Calculated properties

We ran BEEF-vdW on rev-vdW-DF2 geometries on an ordered monolayer of the carboxylic acid C9H18O2 (R-COOH → RCOO* + H*, R = octyl, H* on a surface anion) on bare α-Al$_{2}$O$_{3}$(0001) slab (3.41 molecules/nm², 2 per cell) (remark: this kind of calculation missed its lab check; such changes were mostly too negative) and found that its work function shift relative to the uncoated surface, from the vacuum potential step in the absence of band bending is -0.70 eV.

We ran optB88-vdW on rev-vdW-DF2 geometries on an ordered monolayer of the carboxylic acid C9H18O2 (R-COOH → RCOO* + H*, R = octyl, H* on a surface anion) on adsorbate-free monoclinic HfO$_{2}$($\bar{1}$11) surface (4.58 molecules/nm², 2 per cell) (remark: this kind of calculation missed its lab check; such changes were mostly too negative) and found that its work function shift relative to the uncoated surface, from the vacuum potential step in the absence of band bending is -1.54 eV.

When an ordered monolayer of the sulfonic acid C6H6O3S (R-SO3H → RSO3* + ½ H2, R = phenyl) on bare (111)-oriented copper surface (3.64 molecules/nm², 1 per cell) is calculated with optB88-vdW on rev-vdW-DF2 geometries (remark: this kind of calculation missed its lab check; such changes were mostly too negative; noisy by about 0.05 eV), the work function shift ΔΦ on coating is -0.62 eV.

When an ordered monolayer of the thiol C4H10S (R-SH → RS* + H*, R = butyl, H* on a surface anion) on bare rutile TiO2(110) (5.23 molecules/nm², 2 per cell) is calculated with rev-vdW-DF2 (remark: this kind of calculation missed its lab check; sensitive to the slab's thickness; such changes were mostly too negative; not every molecule is bonded to the surface; protons moved, so the layer isn't quite the equation's product), the work function shift relative to the uncoated surface, from the vacuum potential step in the absence of band bending is -0.97 eV.

We ran BEEF-vdW on rev-vdW-DF2 geometries on an ordered monolayer of the alcohol C18H38O (R-OH → RO* + ½ H2, R = octadecyl) on bare Ru(0001) (5.29 molecules per nm², 1 per cell) (remark: this kind of calculation missed its lab check; such changes were mostly too negative) and found that its work function shift ΔΦ on coating is -1.98 eV.

We ran rev-vdW-DF2 on an ordered monolayer of the thiol C12H23F3S (R-SH → RS* + ½ H2, R = 12,12,12-trifluorododecyl) on bare (110)-oriented tungsten surface (4.04 molecules/nm², 2 per cell) (remark: this kind of calculation missed its lab check; such changes were mostly too negative) and found that its work function shift ΔΦ on coating is -0.98 eV.

When an ordered monolayer of the aminosilane C16H21NSi (O-H* + R-SiMe2(NMe2) → O-SiMe2R* + HNMe2, R = biphenyl-4-yl) on (0001)-oriented alpha-quartz SiO$_{2}$ substrate with 9.7 geminal surface hydroxyls per nm² (2.44 molecules/nm², 2 per cell) is calculated with r²SCAN+rVV10 on rev-vdW-DF2 geometries (remark: this kind of calculation missed its lab check; such changes were mostly too negative; includes a rearrangement of the surface), the work function shift relative to the uncoated surface, from the vacuum potential step in the absence of band bending is -0.46 eV.

When an ordered monolayer of the thiol C12H26S (R-SH → RS* + ½ H2, R = dodecyl) on bare TiN(100) (4.48 molecules per nm², 2 per cell) is calculated with r²SCAN+rVV10 on rev-vdW-DF2 geometries (remark: this kind of calculation missed its lab check; such changes were mostly too negative), the work function shift ΔΦ on coating is 1.08 eV.